Calculated properties

At the DFT (r2SCAN) level, Tl2Cu9Se6 (P21/m) shows a total magnetic moment per atom of 0.00 μ_B/atom.